Sc2Au3Al [P-3m1, trigonal] was studied in r²SCAN, where its bulk elastic modulus equals 120 GPa.

Within r²SCAN, MgCu2-type EuAl2 is found to have a bulk elastic modulus of 61 GPa.

HfCuAs2 [P4/nmm, tetragonal] was studied in r²SCAN, where its bulk elastic modulus equals 122 GPa.

Within r²SCAN, Pd3Zn4 [Immm, orthorhombic] is found to have a bulk elastic modulus of 150 GPa.

Within r²SCAN, MgRhCuZn [Pmmm] is found to have a bulk elastic modulus of 132 GPa.

BiSn4S7 [Cm, monoclinic] was studied in r²SCAN+rVV10, where its bulk elastic modulus equals 38 GPa.

Within r²SCAN, Hf5Fe4Zn [P4/mmm] is found to have a bulk elastic modulus of 141 GPa.

La2Y2CBi2 [I4/mmm, tetragonal] was studied in r²SCAN+rVV10, where its bulk elastic modulus equals 66 GPa.

Within r²SCAN, YAg5 [F-43m, cubic] is found to have a bulk elastic modulus of 94 GPa.

rutile RuO2 was studied in r²SCAN, where its bulk elastic modulus equals 265 GPa. Experiment gives RuO2 (P42/mnm) a bulk modulus of 270 GPa.

SrCaAgSi3 [Fmmm, orthorhombic] was studied in r²SCAN, where its bulk elastic modulus equals 65 GPa.

Within r²SCAN, Y2HfFe9 [R-3m, rhombohedral] is found to have a bulk elastic modulus of 119 GPa.

Sc4Pd2ZnIn [R-3m, rhombohedral] was studied in r²SCAN, where its bulk elastic modulus equals 97 GPa.

Within r²SCAN, Y4Ga2Te [I-42d, tetragonal] is found to have a bulk elastic modulus of 60 GPa.

beta-MnO2 [P42/mnm] was studied in r²SCAN+U, where its bulk elastic modulus equals 250 GPa. In the lab, it shows a bulk modulus of 260 GPa (pyrolusite, isothermal).

CuGaAl4 [I4_1/amd, tetragonal] was studied in r²SCAN, where its bulk elastic modulus equals 87 GPa.

Ti4MnCo5 [P4/mmm, tetragonal] was studied in r²SCAN, where its bulk elastic modulus equals 161 GPa.

Within r²SCAN, Ni4Fe4PdS8 [F-43m, cubic] is found to have a bulk elastic modulus of 82 GPa.

Within r²SCAN+U, MgFe(CO3)2 [P-1, triclinic] is found to have a bulk elastic modulus of 121 GPa.

K3AsS4 [Pnma, orthorhombic] was studied in r²SCAN+rVV10, where its bulk elastic modulus equals 21 GPa.

Ba2PtAuN [P4/mmm, tetragonal] was studied in r²SCAN+rVV10, where its bulk elastic modulus equals 69 GPa.

Within r²SCAN+rVV10, Y6BiSb2Se3 [C2/m, monoclinic] is found to have a bulk elastic modulus of 73 GPa.

La9Ru4In5 [I4/mmm] was studied in r²SCAN, where its bulk elastic modulus equals 54 GPa.

Within r²SCAN, Fe2Co2NiIrGa2 [P-4m2, tetragonal] is found to have a bulk elastic modulus of 197 GPa.

Cs3SbS4·H2O [P2_1/c, monoclinic] was studied in r²SCAN+rVV10, where its bulk elastic modulus equals 17 GPa.

MnPd4Pt [Cmmm, orthorhombic] was studied in r²SCAN, where its bulk elastic modulus equals 183 GPa.

Within r²SCAN, Zr4Au3In [P4/mmm, tetragonal] is found to have a bulk elastic modulus of 116 GPa.

ErFe6Ge6 [P6/mmm, hexagonal] was studied in r²SCAN, where its bulk elastic modulus equals 130 GPa.

Within r²SCAN+rVV10, SrBi2S4 [Pnma, orthorhombic] is found to have a bulk elastic modulus of 48 GPa.

Within r²SCAN, Y5ZrN6 [C2/m, monoclinic] is found to have a bulk elastic modulus of 185 GPa.

Within r²SCAN, BaLaON [Pca21] is found to have a bulk elastic modulus of 65 GPa.

ZnMnGa4S8 [P-4, tetragonal] was studied in r²SCAN, where its bulk elastic modulus equals 48 GPa.